First-principles data

## RbHCl2 in I4/mcm
r²SCAN+rVV10 results
enthalpy of formation: -1.50 eV per atom

## Sr7W4O19 in C2/m
HSE results
calculated direct gap E_g^dir: 4.23 eV
bandgap calculated with spin–orbit coupling (SOC): 4.18 eV